crystal	system	functional	remark	result
InGaZnO4 (amorphous, quench rate = 3 K/ps)	Zn atom (bonded to 4 O; 3.06 Å from the defect) at an O vacancy holding one H (charge -1; as H on metal; the missing O was bonded to 1 Ga and 3 Zn; nearest metals Zn at 2.0 Å, Ga at 2.0 Å, In at 2.1 Å, Zn at 2.8 Å and Ga at 2.9 Å)	HSE06 on r²SCAN geometries	such values missed their lab check; a learned potential made the glass; metals trap two of the electrons, and in HSE06 such forms are almost never as stable as charge +1	⁶⁷Zn quadrupolar coupling constant C_Q 17.2 MHz
α-cristobalite SiO2(101) with 4.9 single silanols per nm²	etch step (*CH2)(*O)2SiF + HF(g) + HF(g) → (*CH2)(*O)SiF2 + *OH + HF(g) (HF breaking the Si-O back bond, with a second HF as the proton's relay; CH2 in place of one of the site's O neighbours), 1.63 nm² cell	HSE06-D3(BJ)//r²SCAN+rVV10 with a CCSD(T) cluster correction	not checked against measurements	energy change on co-adsorbing the two unreacted molecules (negative means bound) -1.24 eV; ΣE(isolated products) − ΣE(isolated reactants) 0.22 eV; ΔE_rxn from isolated reactants to adsorbed products (before desorption) -0.26 eV